first intermediate in the aqueous cleavage of the Si-Ge bond of SiH2(GeH3)-GeH3 (a cluster model of SiGe) by HF with acetic acid, 3 further explicit waters, etchant at 1 mol/L, its parts already together, associative path; at this point: adduct
functional: ωB97M-V/SMD//B3LYP-D4
Si-Ge Wiberg bond order (bond to the leaving group): 0.76
intrinsic atomic orbital charge on the central Si: 0.60 e
intrinsic atomic orbital charge on the leaving Ge: 0.01 e
Si-F Wiberg bond order (new bond): 0.30

first TS in the Si-Ge bond-breaking reaction of HF2⁻(aq) with the SiGe model cluster SiH(OH)2-GeH3, 3 further explicit waters, etchant at 1 mol/L, associative path; at this point: Si-F forms
functional: ωB97M-V/SMD//B3LYP-D4
Si-Ge Wiberg bond order (bond to the leaving group): 0.91
intrinsic atomic orbital charge on the central Si: 1.27 e
intrinsic atomic orbital charge on the leaving Ge: 0.14 e
Si-F Wiberg bond order (forming bond): 0.17

the first intermediate in the aqueous cleavage of the Si-Ge bond of Si(GeH3)(OH)2-GeH3 (a cluster model of SiGe) by HF with H3O⁺, 3 further explicit waters, etchant at 1 mol/L, its parts already together, associative path; at this point: adduct
functional: ωB97M-V/SMD//B3LYP-D4
Si-Ge Wiberg bond order (bond to the leaving group): 0.75
intrinsic atomic orbital charge on the central Si: 1.30 e
intrinsic atomic orbital charge on the leaving Ge: -0.02 e
Si-F Wiberg bond order (new bond): 0.42

TS2 structure for aqueous-phase Si–Ge scission of SiH(GeH3)F-GeH3 (a molecular model of SiGe) by the OH⁻ anion, 3 further explicit waters, etchant at 1 mol/L, associative path; at this point: Si-Ge breaks
functional: ωB97M-V/SMD//B3LYP-D4
Si-Ge Wiberg bond order (bond to the leaving group): 0.33
intrinsic atomic orbital charge on the central Si: 1.20 e
intrinsic atomic orbital charge on the leaving Ge: -0.27 e